Calculated properties

Crystal & Space group & System & Functional & Result \\
\hline
ScNi3 & P63/mmc & interstitial H & DFT-r2SCAN & binding energy for single-H insertion 0.46 eV; change in cell volume induced by one extra hydrogen atom 2.2 Å3; net spin moment change of the simulation cell after inserting one hydrogen atom -0.79 μ_B \\
calcite-type indium borate & - & - & r2SCAN+rVV10 & density ρ 5.54 g/cm³; energy above the lowest-energy combination of other phases -93 meV/atom; cohesive energy Ec 5.84 eV atom⁻¹ \\
WSe2, doped with 10^19.3 cm⁻³ Ta, grown at 600 °C with anion share 0.5 & - & - & VASP (PBEsol with hybrid band edges) & log₁₀(p/cm⁻³) 18.30; acceptor ionisation energy 0.158 eV; log₁₀ solid solubility (cm⁻³) 20.40; supersaturation of the dopant -0.441 eV \\
SnS:Na ([Na] = 10^18.6 cm⁻³, growth temperature 360 °C, anion share 1) & - & - & HSE (33% exact exchange) defect energies in mass action & log₁₀(p/cm⁻³) 18.70; log10(compensating charge concentration [cm^-3]) 12.33; supersaturation of the dopant -0.167 eV \\
SiO2: α-quartz with 1 F, 2 Ge and 2 O added, and 2 Si removed, in charge state −1, structure 2b88a0 & - & - & our DFT code (PBEsol) & ΔE vs. initial structure -1.18 eV \\
Cs2Zn3S4 & C222 & - & DFT-HSE06 & calculated smallest valence-to-conduction band separation at the same k-point 3.67 eV \\
cubic magnesium hexafluorozirconate & - & - & DFT-r2SCAN & formation energy -3.99 eV atom⁻¹ \\
YInSe2 & P6_3/mmc & - & DFT-r2SCAN & cell volume per atom 28.6 Å³/atom \\
TlYO2Br2 & P2_1/m & - & r2SCAN+rVV10 & formation energy -1.94 eV atom⁻¹ \\
GaAs doped to 10^20.6 cm⁻³ with zinc, grown at 700 °C in 10^−1 bar of hydrogen with the anion chemical potential a fraction 0.38 of the way from the anion-poor to the anion-rich limit, and subsequently annealed at 400 °C & - & - & VASP (PBEsol) & log₁₀(p/cm⁻³) 20.60 \\
LaScMg2 & Fm-3m & - & DFT-r2SCAN & density ρ 3.54 g/cm³; energy above the lowest-energy combination of other phases 47 meV/atom; cohesive energy Ec 2.91 eV atom⁻¹; density of states at the Fermi level 1.13 per eV per atom \\
Heusler LaAu2In & Fm-3m & (110) surface & DFT-PBE & workfunction 3.58 eV \\